First-principles data

- Ge, (111) surface plane, H-terminated 9.8 Å slab: PBEsol surface energy γ relative to the bulk crystal and gas-phase H2 0.311 J m⁻²
- PbSnGe2Se3S in #8: optB86b-vdW electron effective mass m* 0.34 m₀
- HfGa in P-6m2, (11-20) surface, 10.9 Å film: RPBE work function Φ 3.12 eV
- InSe in #160, ultrathin sheet, 3-layer stack: LDA valence band maximum below the vacuum level 5.69 eV